First-principles data

When BaTiAs2O8 (space group P-3) is calculated with DD-r2SCANH+SOC, the computed band gap is 6.1 eV. We ran HSE06 on Co2PbGe2 (space group P-3m1) and found that its volume is 16 Å³ per atom.